r2SCAN+rVV10 gives a surface Y atom (bonded to 5 O; 0.8 Å below the surface's top heavy atom; one of 12 alike) of C-type (bixbyite) Y$_{2}$O$_{3}$(111) without adsorbates a smallest bond length d(Y–O) of 2.18 Å and a longest Y–O bond length of 2.40 Å.